{"formula": "amorphous HfO2 with 6.7×10¹⁴ OH/cm²", "case": "reaction C2F3O2* + H* → CF3COOH at a full inhibitor layer of CF3COOH (bound by CF3COOH + OH* → C2O2F3* + H2O; 4.2 per nm²), supercell area of 1.19 nm²", "xc": "transition-state theory on r²SCAN+rVV10", "remark": "this method missed its lab check on layers' densities and losses; an upper limit; one patch of a glass that a learned potential made", "kB T² d ln k_fwd/dT at 250 °C [eV]": 1.66, "forward Arrhenius parameter lg(A/s⁻¹) at 250 °C": 12.7, "log10 of the forward rate constant in s⁻¹ at 250 °C": -3.3}
{"formula": "amorphous Al2O3 with 7.2×10¹⁴ OH/cm²", "case": "reaction C4H11OSi* + H* → C4H12OSi at a full inhibitor layer of butylsilane (bound by SiH3(nBu) + H* → SiC4H11* + H2; 2.7 per nm²), supercell area of 1.11 nm²", "xc": "transition-state theory on optB88-vdW//r²SCAN+rVV10", "remark": "r2SCAN+rVV10 missed its lab check on layers' densities and losses; one patch of a glass that a learned potential made; the reference surface relaxed to a lower form; the slab has a lower form", "kB T² d ln k_fwd/dT at 250 °C [eV]": 0.32, "log10 of the forward rate constant in s⁻¹ at 250 °C": 9.9, "log10 of the back-reaction rate constant in s⁻¹ at 250 °C": 12.2, "Arrhenius activation energy for product desorption into the gas phase at 250 °C [eV]": 1.45, "log10 k_des (k_des in s⁻¹) for the gaseous product at 250 °C": 4.7}